compound	case	method	remark	Ga–H separation at charge state 0 [angstrom]	harmonic Ga-H stretch wavenumber, charge state 0 [1/cm]	anharmonic ν̃(Ga–H) stretch, charge state 0 [1/cm]	harmonic ω(Ga-D) at charge state 0 [1/cm]	anharmonic Ga-D stretch wavenumber at charge state 0 [1/cm]
Ga dangling bond with three N back-bonds plus an added H atom near the interface between Si3N4 and the polar faces of GaN	0.6 Å into the GaN from interface 1, the Ga face, (0001), of GaN against Si3N4	DFT-r2SCAN	one site in one model; this method missed its lab check	1.556	1987	1940	1415	1392